DFT results

We ran rev-vdW-DF2 on RuH₂* → RuH* + H* on Ru(0001) and found that its dTS(Ru-H), breaking bond is 2.36 Å, its ν_imag of the transition state (magnitude, slab frozen) is 385 cm⁻¹, its net QTAIM charge on the adsorbate in the transition state is -0.34 e and its E_ZPE(TS) − E_ZPE(IS) is -0.03 eV.